formula & system & theory & remark & result \\
\hline
gas-phase reaction YCl3(py) → YCl3 + pyridine & py: pyridine & PBE0-D3(BJ) & not checked against measurements & BDE_298 156.1 kJ mol⁻¹; ΔS$_{rxn}$ at 298 K and 1 bar 148 J/(mol K) \\
gas-phase reaction In(SiH3)Cl2 → InCl2 + SiH3 & - & ωB97M(2)//PBE0-D3(BJ) & not checked against measurements & BDE_298 261.2 kJ mol⁻¹ \\
gas-phase reaction Sc(mmp)3 → Sc(mmp)2 + mmp & mmp: 1-methoxy-2-methyl-2-propoxo & r2SCAN-D4//PBE0-D3(BJ) & not checked against measurements & BDE_298 511.6 kJ mol⁻¹ \\
gas-phase reaction ReH(CO)5 → Re(CO)5 + H & - & PBE0-D3(BJ) & not checked against measurements & BDE_298 292.4 kJ mol⁻¹; ΔS$_{rxn}$ at 298 K and 1 bar 115 J/(mol K) \\
gas-phase reaction IrF2 → IrF + F & - & ωB97M(2)//PBE0-D3(BJ) & not checked against measurements; spin-orbit coupling is treated only roughly & BDE_298 494.7 kJ mol⁻¹ \\
gas-phase reaction SiCl3(OAc) → SiCl3 + OAc & - & ωB97M-V//PBE0-D3(BJ) & not checked against measurements & BDE_298 495.1 kJ mol⁻¹; Gibbs free energy of reaction at 298 K and 1 bar 438 kJ mol⁻¹; Gibbs free energy of reaction at 500 K and 1 bar 398 kJ mol⁻¹; Gibbs free energy of reaction at 700 K and 1 bar 358 kJ mol⁻¹ \\
the gas-phase reaction AlMe2F → AlMeF + Me & - & r2SCAN-D4//PBE0-D3(BJ) & not checked against measurements & BDE_298 322.5 kJ mol⁻¹ \\
gas-phase reaction P(tBu)Cl2 → PCl2 + tBu & - & r2SCAN-D4//PBE0-D3(BJ) & - & BDE_298 235.7 kJ mol⁻¹ \\